Calculated properties

Within HSE06 (partly with r2SCAN force constants) + T-matrix and Boltzmann transport, substitutional Ca on the C site in 4H-silicon carbide (No. 186) (4H structure, off-center Ca_C(h) with charge +2 at 1 × 10²⁰ cm⁻³, phonon scattering by carriers excluded, direction-averaged) (remark: the same calculation in r2SCAN missed its lab check on dopants that give free carriers; may not be converged in the phonon mesh; rough, as its electronic state depends on the k-points) is found to have a κ_lat at 300 K with the defects modeled as pure mass disorder of 322 W m⁻¹ K⁻¹.
Within PBEsol (partly with r2SCAN force constants) + T-matrix and Boltzmann transport, substitutional C on the Al site in alpha-alumina (-1 charge state, 1 × 10²⁰ defects per cm³, excluding scattering by free carriers, isotropic average) (remark: the same calculation in r2SCAN missed its lab check on dopants that give free carriers; the defect's scattering is probably a little low) is found to have a lattice thermal conductivity at 300 K with a boundary scattering length of 20 nm of 10.2 W m⁻¹ K⁻¹, a lattice thermal conductivity at 300 K with a boundary scattering length of 100 nm of 15.9 W m⁻¹ K⁻¹ and a lattice thermal conductivity at 300 K with a boundary scattering length of 1000 nm of 23.3 W m⁻¹ K⁻¹.
Substitutional Au on the In site in indium gallium zinc oxide (ZnInGaO4) (No. 160) (ordered host, 1×10²⁰ defects per cm³ in charge state 0) was studied in r2SCAN + T-matrix and Boltzmann transport (remark: this method missed its lab check; the real, disordered material conducts heat much less well), where its κL (⊥ c, 300 K) equals 22.9 W m⁻¹ K⁻¹ and its κL ∥ c at 300 K equals 15.3 W m⁻¹ K⁻¹.